[GGA-PBEsol] rhombohedral Ru2CoNi2Al3 intermetallic in #160, neutral point defect V_Ru (8-fold site), calculated in a cell of 32 atoms: D(E) averaged from about 0.4 eV below to about 0.4 eV above EF = 0.782 states/eV per atom, electron spin polarization in an energy window around EF = -37.64 %, net spin magnetic moment per cell = 8.838 μ_B, maximum spin magnetic moment on a single atom = 1.622 μ_B
[PBEsol+D3(BJ)] orthorhombic Ga3PAs2(010) surface in #36, 10.2 Å thick film: E_vac − E_CBM = 3.93 eV
[r2SCAN meta-GGA] monoclinic ordered ZnS0.375Te0.625 in #6: lattice constant a = 9.845 Å, unit cell dimension b = 4.135 Å, c-axis lattice parameter = 9.854 Å
[SevenNet-0 (machine-learned potential)] trigonal tantalum molybdenum carbide Ta3MoC2 in #156, neutral point defect V_Ta (site 2 of 3), 24-atom host supercell, chemical potentials taken from the elemental phases: E_f = 3.93 eV
[vdW-DF-cx] monoclinic manganese aluminum silicide Mn2Al3Si2(010) surface in #8, 7.5 Å thick film (remark: doubtful: it includes the strain energy of another functional's geometry): surface energy per unit area = 2.19 J/m^2
[MS-PBEl] monoclinic ordered In0.4Al0.6P0.4Sb0.6 in #8: theoretical HOMO-LUMO energy gap ΔEHL = 0.147 eV
[r2SCAN meta-GGA] monoclinic Cu4Zn2TiGeS8 in #6: harmonic average of the effective mass of holes over crystal directions = 0.966 mₑ, median photon energy of the optical transitions = 4.264 eV, energy of mixing ΔE_mix (reference states: Cu2ZnTiS4 and Cu2ZnGeS4, both in space group Pmn21) = 0.637 meV/atom
[GGA-PBEsol] monoclinic ordered Sn0.5Ge0.25Si0.25 in #6: incompressibility = 56 GPa
[optB88-vdW] Ag2Cu3Al2 in R3m, neutral C interstitial, 28-atom cell: D(E) averaged from about 0.4 eV below to about 0.4 eV above EF = 0.302 states/eV per atom
[r2SCAN+D3(BJ)] monoclinic magnesium carbide Mg2C3(100) surface in #12, 9.3 Å thick film (remark: doubtful: it includes the strain energy of another functional's geometry): surface energy per unit area = 2.05 J/m^2
[vdW-DF3-opt1] MoVS3Se in Cm, sheet, 2 layers: D(E) averaged from about 0.2 eV below to about 0.2 eV above EF = 0.569 states/eV per atom
[r2SCAN meta-GGA] rhombohedral barium molybdenum oxide BaMoO3 in #166, neutral point defect V_Mo (site 1 of 2), calculated in a cell of 30 atoms: mean outward relaxation of the nearest neighbours around the defect = 0.035 Å, maximum host-atom displacement = 0.332 Å
[r2SCAN meta-GGA] Ba4In2Te5Se3 in P1: mass density = 5.415 g/cm3, average nearest-neighbor distance ⟨dNN⟩ = 2.921 Å, lattice constant a = 6.628 Å, unit cell dimension b = 8.194 Å, c-axis lattice parameter = 9.804 Å, average distance from Te to the nearest atom = 2.786 Å
[r2SCAN meta-GGA] Ba3SrTaNbO9 in P3m1: harmonic average of the effective mass of holes over crystal directions = 1.869 mₑ
[N12] tetragonal TiRh8 intermetallic in #139, (110) surface, 5.7 Å thick film: E_vac − EF = 4.49 eV
[HSE06 hybrid DFT] Ti6Ni2N in C2/m, (100) surface, 10.1 Å film (remark: doubtful: the k-mesh, or the interpolation on it, may be too coarse): D(E) averaged from about 0.2 eV below to about 0.2 eV above EF = 0.609 states/eV per atom